Computed values

ZrO2 [P42/nmc] (strained +1.5% in shear between [100] and [001]) was studied in rSCAN (remark: doubtful), where its mh* (harmonic average over directions) equals 1.540 m_e.